First-principles data

1. amorphous SiO$_{2}$ surface with an OH density of 4.1 nm⁻², etch step (*O)SiF3 + HF(g) + NH3(g) → *OH + NH3(g) + SiF4(g) (HF breaking the last Si-O back bond, with NH3 as the proton's relay; once the site has reacted with 2 HF), one Si at the site coordinated before the step to F at 1.57, 1.57 and 1.57 Å and O at 1.59 Å, 1.45 nm² simulation cell: RPBE//r²SCAN+rVV10 (remark: r2SCAN+rVV10 missed its lab check on barriers; a higher saddle may lie on the way; a lower path may exist; one patch of a glass that a learned potential made; one site of one small amorphous model; the saddle covers only a later part of the step; the saddle covers only part of the step; the saddle may be that of another motion; the surface is metastable, as it has a lower form) E$_{TS}$ − E$_{products}$(ads) -0.10 eV
2. fluorinated wurtzite ZnO(10$\bar{1}$0) with 11.9 F/nm², ligand transfer F* + B(OCH3)3 → OCH3* + BF(OCH3)2, which hands OCH3 to a top Zn atom (originally bonded to 4 F and 1 O), 1.34 nm² surface cell: ωB97M-V//r²SCAN+rVV10 (remark: r2SCAN+rVV10 missed its lab check on barriers; a higher saddle may lie on the way; a lower path may exist; the saddle covers only part of the step; the surface is metastable, as it has a lower form) E$_{TS}$ − E$_{products}$(ads) 0.01 eV